Calculated properties

At the DFT (r2SCAN) level, a near-interface V_O–H complex for SiO$_2$ on Si$_{0.75}$Ge$_{0.25}$(110) pseudomorphically strained to Si (distance from interface 1 into the amorphous SiO$_2$: 0.3 Å) (remark: one site in one model; this method missed its lab check) shows a Si-H bond distance, charge state 0 of 1.483 Å, a harmonic wavenumber of the Si-H stretching vibration for charge state 0 of 2086 cm^-1, a fundamental Si-H stretch frequency (anharmonic), charge state 0 of 1949 cm^-1, a harmonic ω(Si-D) at charge state 0 of 1501 cm^-1 and an anharmonic Si-D LVM wavenumber, q = 0 of 1431 cm^-1. According to DFT (r2SCAN), a Si vacancy with added 4 H near the interface of HfO2 on Si(001) (3.1 Å into the Si from interface 1, the upper (001) face of Si against HfO2) (remark: one site in one model; this method missed its lab check) has a Si-H bond distance, charge state 0 of 1.483 Å, a harmonic wavenumber of the Si-H stretching vibration for charge state 0 of 2224 cm^-1, a fundamental Si-H stretch frequency (anharmonic), charge state 0 of 2151 cm^-1, a harmonic ω(Si-D) at charge state 0 of 1600 cm^-1 and an anharmonic Si-D LVM wavenumber, q = 0 of 1562 cm^-1. According to DFT (r2SCAN), a C vacancy with added H near the interface of nitrided SiO2 on the polar faces of 4H-SiC (3.8 Å inside 4H-SiC at interface 1 with nitrided SiO$_2$ (Si face, (0001))) (remark: one site in one model; this method missed its lab check) has a Si-H bond distance, charge state +1 of 1.451 Å, a harmonic wavenumber of the Si-H stretching vibration for charge state +1 of 2335 cm^-1, a fundamental Si-H stretch frequency (anharmonic), charge state +1 of 2242 cm^-1, a harmonic ω(Si-D) at charge state +1 of 1680 cm^-1 and an anharmonic Si-D LVM wavenumber, q = +1 of 1632 cm^-1.